DFT (PBEsol) predicts that a neutral H interstitial in Sr3AlO (Pm-3m) (40-atom cell) has a N(E) within ~0.4 eV of EF of 0.628 states/eV per atom. DFT (PBEsol) gives a neutral Y interstitial in Y4ScP5 (I4/m) (30-atom cell) a N(E) within ~0.4 eV of EF of 0.237 states/eV per atom. rev-vdW-DF2 gives the neutral Vac_Pd defect (4-fold site) in Y2Pd3AgAl4 (P-4m2, no. 115) (30 atoms/cell) a N(E) within ~0.4 eV of EF of 0.620 states/eV per atom. DFT (PBEsol) gives the In2AlN2As(100) surface (Imm2, no. 44) (3.7 Å thin film) an E_vac − E_CBM of 3.54 eV. DFT (PBEsol) gives the (010) surface of Cs2PdAuO4 (Amm2) (13.0 Å film) a N(E) within ~0.2 eV of EF of 0.726 states/eV per atom. rMS-RPBEl gives Si2CGe (C2, no. 5) (remark: doubtful: it includes the strain energy of another functional's geometry) a ΔEf of 0.17 eV atom⁻¹. DFT (PBEsol) predicts that the InSnBr3(11-20) surface (R3c, no. 161) (8.0 Å thin film) has an IP of 5.73 eV. TASK predicts that the (100) surface of HfAsP (P4/nmm) (14.3 Å film) has a N(E) within ~0.2 eV of EF of 0.273 states/eV per atom. r²SCAN+SOC gives the ScSeS(001) surface (C2/m, no. 12) (15.1 Å thin film) (remark: doubtful: it includes the strain energy of another functional's geometry) a surface energy σ of 0.38 J/m². PBEsol+DMFT predicts that a (100)-cut slab of Nb3W4Mo4 (thickness: approx. 14 Å, indexing: ordered cell, substitution: Ta for outermost W) has a largest long-lived d-shell local moment in the paramagnetic state of 0.092 μ_B, a largest unscreened (instantaneous) d-shell local moment of 1.748 μ_B and a m*/m_band of 1.044. DFT (PBEsol) gives a neutral K vacancy in CsKNaP (P-3m1) (32-atom cell) a net spin magnetization integrated over the cell of 0.999 μ_B and a highest spin magnetic moment among all atomic sites of 0.171 μ_B. DFT (PBEsol) gives the Ti2GaN(11-20) surface (R3m, no. 160) (4.4 Å thin film) a N(E) within ~0.2 eV of EF of 0.624 states/eV per atom.